DFT results

clean (100)-oriented TiN surface, reaction Mo(CO)6 → Mo(CO)5* + CO* at a full inhibitor layer of benzenethiol (bound by PhSH → C6H5S* + ½ H2; 2.8 per nm²), less one molecule per cell,, 1.78 nm² cell by rev-vdW-DF2//r2SCAN+rVV10 (remark: not checked against measurements; its electronic state is in doubt; the inhibitors move aside, over an unknown barrier) → surface reaction barrier starting from the adsorbed state 1.02 eV
amorphous HfO₂ with 6.7 OH/nm², reaction C6H4N3* + H2O → benzotriazole + OH* at a full inhibitor layer of benzotriazole (bound by benzotriazole + OH* → C6H4N3* + H2O; 4.2 per nm²), 1.19 nm² cell by r2SCAN+rVV10 (remark: this method missed its lab check on layers' densities and losses; one patch of a glass that a learned potential made) → surface reaction barrier starting from the adsorbed state 0.29 eV, E_TS − E(separated reactants) -0.79 eV, E(adsorbed products) − E(separated reactants) -0.83 eV, reaction energy between isolated reactants and isolated products 0.21 eV, ΔE_des (gaseous product) 1.04 eV
methylated a-SiO₂ (SiOCH model, 2.8 Si-CH₃/nm², 1.4 OH/nm²) after the reaction O-H* + WCl₅ → O-WCl₄* + HCl, reaction WCl4* + H2 → WHCl3* + HCl, 1.45 nm² cell by rev-vdW-DF2//r2SCAN+rVV10 (remark: not checked against measurements; one patch of a glass that a learned potential made; the reference surface relaxed to a lower form; the slab may have a lower form) → surface reaction barrier starting from the adsorbed state 1.00 eV, E_TS − E(separated reactants) 0.98 eV, E(adsorbed products) − E(separated reactants) 0.70 eV, reaction energy between isolated reactants and isolated products 1.02 eV, ΔE_des (gaseous product) 0.32 eV